Simulation summary

1. CuCl₄ (C2/m): r²SCAN+D3(BJ) calculated energy gap 0.83 eV
2. AlIn₆P₆As (P1), S incorporated on the P sublattice (S_P) (site 4 of 6), 1/12 substitution: DFT-PBEsol (remark: doubtful) substitution energy 0.11 eV
3. PdPtTi (Pnma), Zr incorporated on the Ti sublattice (Zr_Ti), 1/8 substitution: DFT-PBEsol DOS near E_F (about ±0.4 eV) 0.619 states/eV per atom
4. ordered Zr₀.₄Ti₀.₆C (Immm): DFT-r2SCAN atomic volume 11.4 Å^3/atom
5. HgNaPO₄ (Cmcm): DFT-HSE06 calculated maximum bandgap in the neighbourhood of the Fermi energy 3.337 eV, calculated HOMO-LUMO energy gap ΔE_HL 3.337 eV
6. Ni₄Pt₂Co, thin film exposing the (100) face, ≈8-Å-thick layer with the outermost Pt substituted by Pd, indices in the ordered crystal's lattice basis: PBEsol+DMFT largest long-lived d-shell local moment in the paramagnetic state 1.706 μB, maximum instantaneous local moment of a d shell 1.930 μB, quasiparticle mass enhancement 3.959
7. Sn₂InAg₃ (Cmcm), (010) facet, film 8.5 angstroms in thickness: DFT-r2SCAN DOS near E_F (about ±0.2 eV) 0.393 states/eV per atom
8. Al₂CuCo₃ (P3m1): DFT-r2SCAN magnetic moment per atom 0.79 Bohr magnetons per atom